Computed values

## FeNbTe2 (Pmna)
r2SCAN+rVV10 results
computed E_g (1L): 0.00 eV

## C14H16N2O6Zn (P21/c)
DFT-HSE06 results
computed E_g (1L): 4.85 eV

## Ho(OH)2Cl (P2_1/m)
DFT-HSE06 results
remark: 4f levels left out
computed E_g (1L): 5.83 eV

## Bi2TeSeI2 (Pm)
DFT-HSE06 results
computed E_g (1L): 2.03 eV

## UO2F2 (R-3m)
DFT-HSE06 results
computed E_g (1L): 5.10 eV

## IrPCl2 (P3m1)
DFT-HSE06 results
computed E_g (1L): 3.72 eV

## SnS2O6F2 (P2_1/c)
DFT-HSE06 results
computed E_g (1L): 5.96 eV

## C7H11MnN2O4P (P2_1)
DFT-HSE06 results
computed E_g (1L): 2.87 eV

## In2Te5 (C2/m)
DFT-HSE06 results
computed E_g (1L): 1.79 eV

## TiS2 (P63mc)
DFT-HSE06 results
computed E_g (1L): 0.79 eV

## NaPbBiO3 (P2_1/m)
DFT-HSE06 results
computed E_g (1L): 3.49 eV

## PdSe2 (P-3m1)
r2SCAN+rVV10 results
computed E_g (1L): 0.80 eV
computed E_g,dir (monolayer): 1.21 eV

## Ba(H2PO2)2 (Ccce)
DFT-HSE06 results
computed E_g (1L): 6.47 eV

## TaOF3 (Cmcm)
r2SCAN+rVV10 results
computed E_g (1L): 3.90 eV
computed SOC-included band gap E_g of the monolayer: 3.87 eV

## C7H4N3OTl (P-1)
DFT-HSE06 results
computed E_g (1L): 2.88 eV

## KLiSnS2 (C2/m)
r2SCAN+rVV10 results
computed E_g (1L): 2.51 eV
computed E_g,dir (monolayer): 2.52 eV
computed SOC-included band gap E_g of the monolayer: 2.50 eV

## Sr2MgI6 (C2/m)
r2SCAN+rVV10 results
computed E_g (1L): 4.32 eV
computed SOC-included band gap E_g of the monolayer: 4.02 eV

## PtB2S4O16 (P-1)
r2SCAN+rVV10 results
computed E_g (1L): 3.20 eV
computed E_g,dir (monolayer): 3.21 eV
computed SOC-included band gap E_g of the monolayer: 2.94 eV

## C10H12CuN2O8S2 (P2_1/c)
r2SCAN+rVV10 results
computed E_g (1L): 1.99 eV
computed lowest spin-allowed direct gap of the isolated layer: 2.00 eV

## InIrF6 (C2/m)
DFT-HSE06 results
computed E_g (1L): 3.73 eV

## PdO2 (P-3m1)
DFT-HSE06 results
computed E_g (1L): 3.17 eV

## SmBr3 (Cmcm)
DFT-HSE06 results
remark: 4f levels left out
computed E_g (1L): 4.07 eV

## MnGe2I6 (P-31m)
r2SCAN+U+rVV10 results
computed E_g (1L): 2.76 eV
computed lowest spin-allowed direct gap of the isolated layer: 2.99 eV
computed SOC-included band gap E_g of the monolayer: 2.68 eV

## BaSe2 (I4_1/amd)
r2SCAN+rVV10 results
computed E_g (1L): 1.94 eV
computed E_g,dir (monolayer): 2.31 eV

## AlS (C2/m)
DFT-HSE06 results
computed E_g (1L): 2.69 eV

## C12H10Br2FeN2O6 (P2_1/c)
DFT-HSE06 results
computed E_g (1L): 2.26 eV

## HfP2O6Cl2 (P-3m1)
DFT-HSE06 results
remark: The exfoliation energy lies outside the usual range, so it may be wrong
computed E_g (1L): 6.82 eV

## AgPuCl4 (C2/m)
DFT-HSE06 results
computed E_g (1L): 3.32 eV

## Ti2PoSe6 (C2/m)
DFT-HSE06 results
computed E_g (1L): 1.01 eV

## BN (P6_3/mmc)
DFT-HSE06 results
computed E_g (1L): 5.65 eV

## AsP (P2_1/m)
r2SCAN+rVV10 results
computed E_g (1L): 1.77 eV
computed E_g,dir (monolayer): 1.95 eV

## CaCu2F12 (P-4m2)
DFT-HSE06 results
computed E_g (1L): 2.44 eV